First-principles data

We ran r2SCAN meta-GGA on HfNb2C2 (Immm) and found that its atomic volume is 14 Å^3/atom.
When monoclinic TiMo2NbC2 (Pm, No. 6) is calculated with r2SCAN meta-GGA, the atomic volume is 13 Å^3/atom.
We ran SCAN on rhombohedral Mo3CP2 (R32, No. 155) and found that its atomic volume is 13 Å^3/atom.
When Ba3SiO (Imma) is calculated with MACE-MPA-0+D3(BJ) (machine-learned potential), the atomic volume is 30 Å^3/atom.